| Formula | Theory | Remark | Result |
|---|---|---|---|
| non-crystalline FeB (atomic ratio Fe:B = 71:29) | r²SCAN | a learned potential made the glass | density ρ 7.178 g cm⁻³; average coordination number 12.0; average bond length 2.415 Å; E_form -0.0230 eV/atom |
| non-crystalline NiWSi (atomic ratio Ni:W:Si = 56:24:20) | r²SCAN | a learned potential made the glass | density ρ 11.34 g cm⁻³; average coordination number 12.2; average bond length 2.569 Å; E_form -0.124 eV/atom |
| Zn–Si–W–O glass (26.5 at.% Zn, 7.6 at.% Si, 6 at.% W and 59.8 at.% O) | r²SCAN | a learned potential made the glass | DC dielectric constant 10.1 |
| Sn–In–W–Zr–O glass (13.1 at.% Sn, 11.4 at.% In, 5 at.% W, 4 at.% Zr and 66.4 at.% O) | r²SCAN+rVV10 | a learned potential made the glass | density ρ 6.582 g cm⁻³; Young's modulus 102 GPa; average coordination number of the cations 5.83; average bond length 2.081 Å; E_form -2.08 eV/atom |
| La–Ta–Mg–Hf–O glass (18.5 at.% La, 11.1 at.% Ta, 3.2 at.% Mg, 2.9 at.% Hf and 64.3 at.% O) | r²SCAN | a learned potential made the glass | DC dielectric constant 21.5 |
| Si–B–Li–O glass (20 at.% Si, 10 at.% B, 10 at.% Li and 60 at.% O) | r²SCAN+rVV10 | a learned potential made the glass | Young's modulus 58.1 GPa; average coordination number of the cations 3.70; average bond length 1.662 Å; E_form -2.77 eV/atom |
| non-crystalline NiLaP (atomic ratio Ni:La:P = 82:12:6) | r²SCAN | a learned potential made the glass | density ρ 8.208 g cm⁻³; average coordination number 11.4; average bond length 2.628 Å; E_form -0.156 eV/atom |
| GeSbTe glass (atomic ratio Ge:Sb:Te = 22:6:72) | r²SCAN+D3 | a learned potential made the glass | E_form 0.0540 eV/atom |
| non-crystalline CoFeMoNb (atomic ratio Co:Fe:Mo:Nb = 40:38:12:10) | r²SCAN | a learned potential made the glass | density ρ 8.640 g cm⁻³; average coordination number 12.6; average bond length 2.626 Å; E_form 0.150 eV/atom |
| La–Pb–Te–O glass (10.7 at.% La, 5.2 at.% Pb, 21 at.% Te and 63.2 at.% O) | r²SCAN with HSE06's shift | a learned potential made the glass | computed band gap energy by the Tauc method 3.65 eV; refractive index at a wavelength of 633 nm 2.106 |
| amorphous Al34Zn29Si20Ge17 oxide | r²SCAN with HSE06's shift | a learned potential made the glass | computed band gap energy by the Tauc method 4.36 eV; refractive index at a wavelength of 633 nm 1.705 |
| GeAsSeS glass (atomic ratio Ge:As:Se:S = 22:9:62:7) | r²SCAN with HSE06's shift | a learned potential made the glass; this method failed a lab check: Tauc gap, between like materials | computed band gap energy by the Tauc method 1.80 eV |
| amorphous In77Zn10Al8Ga5 oxide | r²SCAN | a learned potential made the glass | DC dielectric constant 15.0 |
| Si–Y–Al–O glass (15.8 at.% Si, 13.6 at.% Y, 7.4 at.% Al and 63.2 at.% O) | r²SCAN | a learned potential made the glass | E_form -3.284 eV/atom |
| amorphous Mg50Hf35Al15 oxide | r²SCAN+rVV10 | a learned potential made the glass | density ρ 5.949 g cm⁻³; Young's modulus 137 GPa; average coordination number of the cations 5.28; average bond length 2.031 Å; E_form -3.30 eV/atom |
| Sn–Al–Zn–O glass (18.6 at.% Sn, 13.8 at.% Al, 4.8 at.% Zn and 62.8 at.% O) | r²SCAN with HSE06's shift | a learned potential made the glass | refractive index at a wavelength of 633 nm 1.935 |